{"compound": "unsupported (001) nanosheet comprising 6 cationic layers of m-ZrO₂ (P21/c)", "system": "bare slab subjected to a biaxial strain of +3%", "method": "r2SCAN+rVV10", "remark": "not checked against measurements", "in-plane stress along the 5.28 Å cell edge in the bulk crystal at the same strain (tensile positive) [GPa]": 10.44, "normal stress in the film plane at 90° to the 5.28 Å cell edge for bulk material under identical strain (compression negative) [GPa]": 12.40, "magnitude of the in-plane shear component of the bulk stress tensor at the same strain (x along the 5.28 Å cell vector) [GPa]": 0.00, "surface excess stress parallel to the cell edge of length 5.28 Å (positive values indicate tension) [N/m]": -0.50, "surface stress component perpendicular to the 5.28 Å axis (positive in tension) [N/m]": -0.47, "magnitude of the surface stress f_xy (x along the 5.28 Å cell edge) [N/m]": 4.46}